Within r²SCAN, C at the [0001] Σ13 (31-40) symmetric tilt grain boundary in hcp Ru (1 solute atom per 0.83 nm²) (remark: this method missed its lab check) is found to have a segregation energy from an interstitial site in bulk Ru (negative if bound) (most stable site) of -1.23 eV.